Calculated properties

| Compound | Symmetry | System | Functional | Remark | Result | expt. |
|---|---|---|---|---|---|---|
| MnAg<sub>3</sub>Se<sub>4</sub> | I-42m | ferromagnetic (001) planes stacked antiferromagnetically | EV93 | - | largest atomic spin magnetic moment 2.583 μ_B | - |
| HfTiGe2O8 | Imm2 | +1.5% biaxial strain in the (001) plane, other dimensions held | HSE06 | - | average nearest-neighbor distance ⟨d<sub>NN</sub>⟩ 1.911 Å; smallest first-neighbour distance of germanium 1.868 Å; distance from germanium to the furthest atom in its first coordination sphere 2.049 Å | - |
| LiFeO<sub>2</sub> | I4<sub>1</sub>/amd | uudd state | HSE06 | - | net magnetic moment μ 0.0 μB per atom | - |
| YLuFe<sub>2</sub>In<sub>4</sub> | Amm2 | - | PBEsol | - | net magnetic moment μ 0.5 μB per atom | - |
| GaAl<sub>4</sub>AsSb<sub>4</sub> | Cm | - | HSE06 | - | computed min. direct gap 1.680 eV | - |
| Pb5HgSe6 | C2/m | +0.75% biaxial strain in the (001) plane | GFN1-xTB (tight binding) | - | cell volume per atom 26 Å^3/atom | - |
| OsNiF<sub>6</sub> | R-3 | - | MACE-MPA-0 (machine-learned potential) | - | cell volume per atom 13 Å^3/atom | - |
| Cs2K2Mg4Sb3As | I4mm | - | HSE06 | - | C13 10.97 GPa; C33 19.37 GPa; C44 8.04 GPa; isotropic Poisson ratio (VRH) 0.229; polycrystalline longitudinal elastic wave velocity v<sub>l</sub> 3.102 km s⁻¹; v<sub>t</sub> (polycrystal) 1.840 km s⁻¹ | - |
| SiC | P3m1 | - | HSE06 | - | computed band-gap energy 2.6 eV | SiC (2H, P63mc): band gap 3.3 eV |
| CoAu<sub>3</sub>Al<sub>4</sub> | P-3m1 | - | LDA | without LO-TO splitting | maximum zone-center phonon frequency (no LO-TO splitting) 292 cm⁻¹ | - |
| C<sub>8</sub>H<sub>6</sub>F<sub>4</sub> | P-1 | - | r2SCAN+D3(BJ) | - | formation energy per atom -0.6 eV atom⁻¹ | - |
| TiCr5In2 | P-4m2 | - | PET-OMat-S (machine-learned potential) | - | softest optical mode frequency at q = 0 (negative if unstable) 75.67 cm⁻¹ | - |
| Ag<sub>4</sub>Ni<sub>5</sub> | I4/mmm | - | r2SCAN | - | density of states N(E) averaged over approximately E<sub>F</sub> ± 0.2 eV 0.777 states/eV per atom; spin polarisation near the Fermi level -60.65 %; largest atomic spin magnetic moment 0.706 μ_B | - |
| PbF4 | C2/c | - | r2SCAN+D3(BJ) | - | electron effective mass 0.48 mₑ | - |
| Cu<sub>2</sub>AlGaSe<sub>4</sub> | I-4 | - | r2SCAN | - | cell volume per atom 22 Å^3/atom | - |
| MgHg3SeSTe2 | Cm | - | r2SCAN | doubtful: two programs disagree under PBEsol | cell volume per atom 31 Å^3/atom | - |
| Ti<sub>3</sub>Ir<sub>3</sub>Ge<sub>2</sub>Si | P-62m | - | PET-OMat-S (machine-learned potential) | - | cell volume per atom 15 Å^3/atom | - |
| C4H6N2Te2Ge | Pmmn | at 1 GPa | G0W0+BSE | - | binding energy E<sub>b</sub> of the lowest-energy direct exciton 1.199 eV; energy of the first bright exciton 3.726 eV; real part of the complex refractive index at 589 nm with excitonic effects 1.899 | - |
| ordered Cd<sub>0.75</sub>Hg<sub>0.25</sub>S | Pmm2 | - | r2SCAN | - | computed min. direct gap 1.019 eV | - |
| BaLi2O2 | I41/amd | - | WC | - | electron effective mass 0.41 mₑ | - |
| Te<sub>3</sub>As<sub>4</sub> | R-3m | biaxially strained by +1.2% in the (0001) plane | r2SCAN+D3(BJ) | - | cell volume per atom 26 Å^3/atom | - |
| Fe<sub>14</sub>AlPb | Cmmm | - | PBEsol | - | density of states N(E) averaged over approximately E<sub>F</sub> ± 0.4 eV 0.933 states/eV per atom; spin polarisation near the Fermi level -3.82 %; shear modulus (VRH average) 76.41 GPa; polycrystalline Young's modulus (Hill) 199.8 GPa; largest atomic spin magnetic moment 2.420 μ_B; isotropic Poisson ratio (VRH) 0.307 | - |
| V3WCN2 | No. 44 | - | PBEsol | - | formation energy per atom -0.8 eV atom⁻¹ | - |
| CoIrPt<sub>4</sub>Al<sub>8</sub> | C2/m | biaxially strained by -0.8% in the (010) plane | PBEsol | - | density of states N(E) averaged over approximately E<sub>F</sub> ± 0.4 eV 0.198 states/eV per atom; strain energy E<sub>s</sub> 1.935 meV/atom; average of the two in-plane principal stresses (tension taken as positive) -2.671 GPa | - |